KYBiTaO6 (#99) / LAK / calculated Eg^dir: 2.422 eV
W2SnMoSe4Te4 (#8) / r2SCAN+rVV10 / average DOS within approximately ±0.4 eV of the Fermi level: 0.216 states/eV per atom